Computed values

RuIrO₄ (ruthenium iridium oxide) in Cmmm, uniaxial strain ε = +1% along [010] by OFR2 -> density of electronic states g(E) within roughly 0.2 eV on either side of the Fermi level 0.462 states/eV per atom, energy difference ΔE with respect to the unstrained lattice 1.314 meV/atom, applied uniaxial stress (σ > 0 for tension) 4.288 GPa
Mn₂CoGa intermetallic in P4/mmm by r²SCAN+SOC -> density of electronic states g(E) within roughly 0.2 eV on either side of the Fermi level 0.311 states/eV per atom, largest atomic spin magnetic moment 3.293 μ_B, maximum on-site orbital magnetic moment (absolute value) 0.054 μ_B
Sn₅SiC₄ in Cm, at p = 16 GPa by OFR2 -> density of electronic states g(E) within roughly 0.2 eV on either side of the Fermi level 0.306 states/eV per atom
ZrTiPd2Cu2Al2 in P-4m2, +0.75% uniaxial strain along [001] by HSE06 -> density of electronic states g(E) within roughly 0.2 eV on either side of the Fermi level 0.294 states/eV per atom